ScVGe4 [F222], +1% biaxial strain in the (010) plane, other dimensions held
functional: DFT-PBE
mean nearest-neighbour distance: 2.695 Å
shortest V–neighbor distance in the first coordination shell: 2.701 Å
distance from vanadium to the furthest atom in its first coordination sphere: 2.961 Å